Formula & Symmetry & Case & Functional & Remark & Highest-frequency Γ mode without LO–TO splitting [cm-1] \\
\hline
Hf3 In1 Ir6 Mg2 & Immm & - & r2SCAN meta-GGA & without LO-TO splitting & 314 \\
CdBiSbF8 & Cm & on the lattice of MgBiSbF8 & HSE06+D3(BJ) & without LO-TO splitting & 572 \\